Simulation summary

[MACE-MPA-0 (machine-learned potential)] SnAu2SbBi2 (Cm): shear modulus (Hill average) = 4.52 GPa, Young's modulus (Hill average) = 13.18 GPa, Poisson's ratio (Hill average) = 0.457, longitudinal speed of sound in a polycrystal = 2.341 km/s, transverse speed of sound in a polycrystal = 0.661 km/s, elastic Debye temperature = 73.79 K
[r²SCAN] monoclinic Cd2Mg2S3Te (#8): shear modulus (Hill average) = 17.35 GPa, Young's modulus (Hill average) = 46.97 GPa, energy of mixing from MgCdTe2 and MgCdS2 in the Cm structure = 51.13 meV/atom, Poisson's ratio (Hill average) = 0.353, longitudinal speed of sound in a polycrystal = 4.422 km/s, transverse speed of sound in a polycrystal = 2.106 km/s
[CHGNet 0.3.0 (machine-learned potential)] tetragonal Cd4FeOSe4 (#82): shear modulus (Hill average) = 9.25 GPa, Young's modulus (Hill average) = 26.14 GPa, elastic constant C11 = 58.66 GPa, elastic constant C12 = 43.40 GPa, elastic constant C13 = 47.12 GPa, elastic constant C33 = 60.62 GPa
[PET-MAD-S 1.6 (machine-learned potential)] cubic aluminum gallium antimonide Al3GaSb4 (#215): shear modulus (Hill average) = 26.41 GPa, Young's modulus (Hill average) = 67.43 GPa, elastic constant C11 = 73.77 GPa, elastic constant C12 = 38.67 GPa, elastic constant C44 = 34.73 GPa, Poisson's ratio (Hill average) = 0.277